1. amorphous InGaZnO4, In atom (neighbours O at 2.03, 2.13, 2.17 and 2.22 Å; H at 1.78 Å; nearest metal Zn at 3.02 Å; 1.78 Å from the defect) at an O vacancy holding two H (charge +2; as one H on metal and a hydroxyl; the missing O was bonded to 3 In; nearest metals In at 2.0 Å, In at 2.1 Å, In at 2.3 Å, Zn at 3.1 Å and In at 3.2 Å): LAK ΔSCF on r2SCAN geometries (remark: not checked against measurements; a learned potential made the glass; without the cell's charged background, about 0.2 eV higher per unit of positive charge) In 3d binding energy relative to the average for indium in the defect-free film 0.00 eV
2. La-doped wurtzite Al0.75Sc0.25N with La on 2.08% of cation sites, no applied stress, one SQS realization with cell contents Al35Sc12LaN48: r2SCAN+rVV10 CN_eff(N) 3.8, mean bond distance of N to its bonded neighbours 1.935 Å
3. aqueous-phase B–O bond-breaking reaction between HF and [BF(OH)2-OH]⁻, extra explicit H2O: 3, etchant: 1 mol/L, mechanism: dissociative: DLPNO-CCSD(T)/CBS//B3LYP-D4 plus ωB97M-V/SMD solvation (remark: this method missed its lab check) Gibbs free energy barrier at 25 °C (largest rise from the reactants or any preceding minimum) 36.5 kJ mol⁻¹, log10 of the Eyring rate constant per bond (s⁻¹) at 25 °C and 1 M etchant 6.4
4. adsorbate-free W (110) facet, surface W atom (bonded to 2 H and 10 W, and to C of the adsorbate; level with the adsorbate-free surface's top heavy atom) beside reacted Hf(NMe2)4 (split into C8H23HfN4 (on W) and H (on W)), adsorption density 0.88 nm⁻²: r2SCAN+rVV10 (remark: other products may be lower) shortest W–H bond length 2.04 Å, max. W-H bond distance 2.14 Å, shortest W–W bond length 2.70 Å, maximum bond distance r_max(W–W) 3.15 Å, d(W–C_ads) 2.44 Å